{"compound": "(0001)-oriented α-Al2O3 with a hydroxylated surface, 15.3 bridge-bonded OH per nm²", "system": "reaction O-H* + O-SiH2I* → (O)2SiH2* + HI (later ligand exchange; following O-H* + SiH2I2 → O-SiH2I* + HI; the grafted Si is bonded to one O of the surface), periodic surface cell, 1.37 nm²", "method": "RPBE//r2SCAN+rVV10", "remark": "r2SCAN+rVV10 missed its lab check on barriers; a lower path may exist; the products lie above the transition state; the saddle covers only part of the step", "activation barrier [eV]": 0.66}
{"compound": "OH-terminated amorphous HfO2 (6.7 OH nm⁻²)", "system": "reaction C2H5S* → C2H4 + S* + H* at a full inhibitor layer of ethanethiol (bound by EtSH + OH* → C2H5S* + H2O; 3.3 per nm²), simulation cell cross-section 1.19 nm²", "method": "HSE06-D3(BJ)//r2SCAN+rVV10", "remark": "r2SCAN+rVV10 missed its lab check on layers' densities and losses; one patch of a glass that a learned potential made; the reference surface relaxed to a lower form", "activation barrier [eV]": 2.18, "reaction energy (to the adsorbed products) [eV]": 1.32, "reaction energy (to the separated products) [eV]": 1.82, "desorption energy of the gaseous product [eV]": 0.50}
{"compound": "amorphous Ta2O5 with a surface OH concentration of 4.7 per nm²", "system": "reaction O-Hf(C5H5)(NMe2)2* + H2O → O-Hf(C5H5)(NMe2)(OH)* + HNMe2 (co-reactant's ligand exchange; following O-H* + HfCp(NMe2)3 → O-Hf(C5H5)(NMe2)2* + HNMe2; the grafted Hf is bonded to one O of the surface), periodic surface cell, 1.27 nm²", "method": "RPBE//r2SCAN+rVV10", "remark": "r2SCAN+rVV10 missed its lab check on barriers; a higher saddle may lie on the way; a lower path may exist; one patch of a glass that a learned potential made; the barrier may be largely the molecule's release from another site", "activation barrier (from the adsorbed state) [eV]": 0.55, "transition-state energy (relative to the separated reactants) [eV]": 0.44}
{"compound": "clean germanium-terminated silicon (001) surface, 2×1", "system": "reaction Si (second layer) + Ge (top layer) → Si (top layer) + Ge (second layer) (direct exchange between the top two layers; the two bonded atoms swap places directly, with no adatom or vacancy to help), periodic surface cell, 2.36 nm²", "method": "r2SCAN+rVV10", "remark": "not checked against measurements", "activation barrier [eV]": 1.80, "reverse barrier [eV]": 1.46, "overall barrier (largest rise from any state to a later one) [eV]": 1.80}